Computed values

Formula  Case  Theory  Remark  Magnetic moment of Be (at rest) [μB]  Distance from Be to its nearest atom (at rest) [Å]
amorphous Ti42Si8N50 with one added Be atom  seeded in the largest open-volume sites and relaxed, site-averaged  r2SCAN  a learned potential made the glass  0  1.66